Calculated properties

According to GGA-PBEsol, Al2In2ScN5 (Cm, monoclinic) has a mean high-frequency relative permittivity of 6.300 and a n∞ (orientational average) of 2.510. At the GGA-PBEsol level, AcKCl4 (P4/mmm, tetragonal) shows a mean high-frequency relative permittivity of 2.992 and a n∞ (orientational average) of 1.730.